## Zr$_{3}$N (R$\bar{3}$c), S as a dilute alloying solute
r2SCAN results
ΔH$_{sol}$(S): -3.45 eV
solution enthalpy ΔH$_{sol}$ of S at the solid solubility limit: 0.31 eV
S-induced volume change per dopant atom: 13.4 Å3